Cr at the Cu Σ3 (112)[1-10] symmetric tilt GB (fcc), solute coverage of one atom per 0.63 nm² by DFT-r2SCAN (remark: only its sign was checked against measurements) -> Rice-Wang change in the work of separation per solute atom (negative if embrittling) (solute left where the cleavage finds it) 0.09 eV, change in the work of separation per area (solute left where the cleavage finds it) 0.02 J/m²
O vacancy with one H inside, in amorphous InMgO (cation ratio In:Mg = 5:1), mean over sites, Fermi level at the conduction band minimum, against ½O2 and ½H2 by HSE06 (relaxed in HSE06) (remark: a learned potential made the glass; not checked against measurements) -> formation energy (charge +1) 2.71 eV
initially bare α-Al2O3(0001), after replacing 5.1 O per nm² by S, reaction O(surface) + 1/2 S2(g) → S(surface) + 1/2 O2(g), 1.37 nm² cell by rev-vdW-DF2//r²SCAN+rVV10 (remark: not checked against measurements; a rebuilt layer, which a real surface needn't reach) -> mean reaction energy (from zero up to this coverage) 2.22 eV
amorphous In-Ga oxide (In:Ga = 2:1), In atom (neighbours O at 2.12, 2.18, 2.19, 2.24 and 2.37 Å; H at 1.79 Å; nearest metal In at 3.20 Å; 1.79 Å from the defect) at an O vacancy holding one H (charge -1; as H on metal; the missing O was bonded to 2 In and 1 Ga; nearest metals Ga at 1.6 Å, In at 1.9 Å, In at 2.4 Å, In at 3.1 Å and Ga at 3.1 Å) by r²SCAN ΔSCF (remark: not checked against measurements; a learned potential made the glass; metals trap two of the electrons, and in HSE06 such forms are almost never as stable as charge +1; without the cell's charged background, about 0.2 eV higher per unit of positive charge) -> core-level In 3d binding-energy shift (relative to its element's mean in the defect-free film) -0.08 eV
CH2CH2CO(ads) → CHCH2CO(ads) + H(ads) on the Ir(100) surface by harmonic transition-state theory on optB88-vdW//rev-vdW-DF2 (remark: the same calculation in rev-vdW-DF2 missed its lab check on barriers) -> log10 of the forward rate constant in s⁻¹ (200 °C) 10.3, log10 of the forward rate constant in s⁻¹ (300 °C) 10.9, log10 of the forward rate constant in s⁻¹ (400 °C) 11.4, log10 of the backward rate constant in s⁻¹ (300 °C, per site at unit coverages) 7.6
one Sr atom on free-standing monolayer 1H-MoTe2 with one Mo vacancy by r²SCAN+rVV10 (remark: not checked against measurements; leaving the opening costs more) -> barrier to pass through the sheet from its deepest site 2.33 eV
amorphous indium-gallium oxide (1:2 In:Ga), O atom (bonded to 1 In and 2 Ga; to 2 In and 1 Ga without the defect; 1.54 Å from the defect) at an O vacancy (charge +2; the missing O was bonded to 3 Ga; nearest metals Ga at 2.1 Å, Ga at 2.4 Å, Ga at 2.5 Å, In at 3.2 Å and Ga at 3.3 Å) by DFT-r2SCAN (remark: such values missed their lab check; a learned potential made the glass) -> quadrupole coupling C_Q of ¹⁷O 5.09 MHz, field-gradient asymmetry η 0.53
HfZrO4 (Cmmm), Rh on Hf's site by DFT-r2SCAN -> distance from the Rh atom to its nearest neighbour, O (charge -3) 2.18 Å, displacement of the Rh atom from the lattice site (charge -3) 0.00 Å, distance from the Rh atom to its nearest neighbour, O (charge -5) 1.99 Å, displacement of the Rh atom from the lattice site (charge -5) 1.26 Å
4H-SiC (P63mc), Cl on C's site next to a vacancy of Si, on the hexagonal site of Si and the quasi-cubic site of C, net spin 1 μB at charge +2 and 2 μB at charge +1 by DFT-HSE06 (remark: the spin is unsure; may be a broken-symmetry spin state; such energies were too low in their lab check) -> vertical emission energy if radiative (electron capture at charge +2) 2.02 eV, vertical photoionization energy (electron release from charge +1) 2.57 eV, vertical emission energy if radiative (hole capture at charge +1) 0.57 eV, vertical photoionization energy (hole release from charge +2) 1.12 eV
interstitial F in a non-crystalline In-Ga-Zn mixed oxide (In:Ga:Zn = 4:2:3 by moles of metal), average over sites by DD-PBE0 (remark: a learned potential made the glass; not checked against measurements; a lower hop is often missed; one hop doesn't show how mobile it is) -> lowest single-hop barrier (charge -1, F moves to another place) 1.37 eV
cubic Y2O3 (Ia-3), Al on Y's site next to F on O's site, charge +1, C1 symmetry, atom: the defect's Al, with 4 O as neighbours by DFT-r2SCAN -> on-site force constant (stiffest axis, with all other atoms held) 20.5 eV/Å², on-site force constant (middle axis, with all other atoms held) 17.4 eV/Å², on-site force constant (softest axis, with all other atoms held) 15.2 eV/Å²
bare Al(111) substrate, ordered monolayer of the phosphonic acid C2H7O3P (R-PO(OH)2 → RPO3H* + ½ H2, R = ethyl), 3.63 molecules per square nanometre, with 1 in the computational cell by rev-vdW-DF2 -> mean number of bonds to the surface 2 per molecule, mean bond length from the molecule's O to the surface's Al 1.94 Å
the reaction MoO2Cl2* → MoO2Cl* + Cl* on Mo(321) precovered with 7.2 CH3 per nm², 1.11 nm² cell by rev-vdW-DF2 (remark: this method missed its lab check on clean surfaces' barriers; the barrier may be too high, as the path starts above the reactants' lowest state; the layer rearranges into a higher form than its reference, and a lower one may exist; the search may have missed a lower arrangement of the layer; no saddle was found on the path) -> energy of the proposed path's top relative to the gas-phase reactant -3.27 eV
ligand redistribution MoO2F2(g) + SiH(CH3)3(g) → MoH(O)2F(g) + SiF(CH3)3(g) by ωB97X-D3(BJ) -> activation entropy at 298 K and 1 bar (from separated reactants, singlet path) -167.1 J/(mol K), zero-point contribution to the activation enthalpy (from separated reactants, singlet path) 3.7 kJ/mol
aqueous conversion of [WO(H3SiO4)(OH)2(H2O)2] (octahedral, doublet, ligand bound by 1 O, protonated at O ×3) to [WO(H3SiO4)(OH)2(H2O)] (square pyramidal, doublet, ligand bound by 1 O, protonated at O ×3), balanced by liquid water; ligand, in any protonation state: silicate by ωB97M-V/SMD//B3LYP-D4 with 12 explicit outer waters and a learned potential's vibrations (remark: not checked against measurements; unsure by about 10 kJ/mol) -> standard Gibbs energy change at 25 °C 20.0 kJ/mol
beta-gallia (C2/m), arsenic atom occupying a gallium lattice site, 6-fold O-coordinated Ga site, mean distance 2.00 Å, total magnetic moment 1 μB for q = +1 and 0 μB for q = 0, metastable configuration for q = +1 by DD-r²SCAN (remark: one charge is never the lowest (negative U); the host also self-traps holes; such values missed their lab check) -> vertical emission energy if radiative (hole capture at charge 0) 1.95 eV, vertical photoionization energy (hole release from charge +1) 4.75 eV
chlorine interstitial (Cl_i) in amorphous Ga-Zn oxide with Ga:Zn = 2:1, at a site where it rests at charge -1 as a chloride ion, with Cl bonded to Ga at 2.21 Å, Fermi level at the conduction band minimum, against ½Cl2 by HSE06 (relaxed in HSE06) (remark: a learned potential made the glass; not checked against measurements; one site in one model) -> formation energy (charge -1) -1.86 eV
the reactant complex of the gas-phase oxidative addition Cu(hfac) + HI → CuH(hfac)I, singlet; hfac: hexafluoroacetylacetonate by PBE0-D3(BJ)//ωB97X-D3(BJ) (remark: not checked against measurements) -> enthalpy at 298 K relative to the separated reactants -83.4 kJ/mol
amorphous SiO2 with 4.1 F per nm², etch step (*O)2SiF2 + ClF3(g) → (*O)SiF3 + *OClF2 (ClF3 breaking the Si-O back bond; once the site has reacted with 1 HF), at the Si that starts bonded to F at 1.56, F at 1.57, O at 1.60 and O at 1.60 Å, whose 1.60 Å bond breaks, 1.45 nm² cell by r²SCAN+rVV10 (remark: one edge is a state of the slab's back; one patch of a glass that a learned potential made; one site of one small amorphous model; the surface is metastable, as it has a lower form) -> calculated gap of the thin slab with its surface states (before the step) 6.51 eV, calculated gap of the thin slab with its surface states (at the transition state) 2.75 eV, calculated gap of the thin slab with its surface states (with the products adsorbed) 3.16 eV
HfO2 (Pca21), Al on Hf's site next to Ta on Hf's site, in its lowest form at each charge by DD-r²SCAN (remark: not checked against measurements) -> relaxation volume (charge +1, Fermi level at the valence band top) -5.9 Å³, relaxation volume (charge +1, Fermi level at the conduction band bottom) -4.1 Å³
amorphous indium-gallium oxide (3:1 In:Ga), O atom (of a hydroxyl; neighbours In at 2.18 Å (which has 6 O), In at 2.20 Å (5 O), In at 2.33 Å (6 O); H at 0.971 Å; 0.97 Å from the defect) at interstitial H (charge +1; as a hydroxyl; nearest metals In at 2.7 Å, In at 2.7 Å, In at 2.8 Å, Ga at 3.1 Å and In at 3.5 Å) by r²SCAN with a full core hole (remark: such values missed their lab check; a learned potential made the glass) -> shift of the onset of the O K-edge absorption (relative to the same atom without the defect) 2.40 eV, shift of the centroid of the O K-edge absorption (relative to the same atom without the defect) 0.86 eV
a-InGaZnO (In:Ga:Zn = 3:2:1), In atom (bonded to 5 O at 2.08 to 2.32 Å), defect-free, melt-quenched sample 4 by LAK on r²SCAN geometries (remark: such values missed their lab check, which had only other elements; a learned potential made the glass) -> quadrupole coupling C_Q of ¹¹⁵In -280 MHz
[Cr(C2H3N3)2(H2O)4]3+ in water, octahedral, quartet, ligand bound by 2 ring N, protonated at ring N ×2; ligand, in any protonation state: 1,2,4-triazole by ωB97M-V/SMD//B3LYP-D4 with 12 explicit outer waters -> total intrinsic atomic orbital charge on the outer waters 0.75 e
S₁ on bare wurtzite ZnO(10-10) by DFT-PBEsol (remark: not checked against measurements) -> adsorption energy from the free atom (negative if bound) -2.701 eV